Calculations on Mg(IO3)2 (magnesium iodate) (P2_1) with r2SCAN shifted to the HSE06 gap yield a photon energy at which the direct absorption coefficient reaches 1 μm⁻¹ of 5.13 eV, a theoretical E_onset − Eg of 0.14 eV, a photon energy at which the direct absorption coefficient reaches 10 μm⁻¹ of 5.28 eV, a direct contribution to the absorption coefficient at 589 nm of 0.00 per μm and a photovoltaic efficiency limit of a 0.5 μm film from direct optical transitions of 0.0 %. With r2SCAN shifted to the HSE06 gap, we obtain for CuO4Y2 (Cmce) a photon energy at which the direct absorption coefficient reaches 1 μm⁻¹ of 3.43 eV, a theoretical E_onset − Eg of 0.60 eV, a photon energy at which the direct absorption coefficient reaches 10 μm⁻¹ of 3.45 eV, a direct contribution to the absorption coefficient at 589 nm of 0.00 per μm and a photovoltaic efficiency limit of a 0.5 μm film from direct optical transitions of 1.3 %.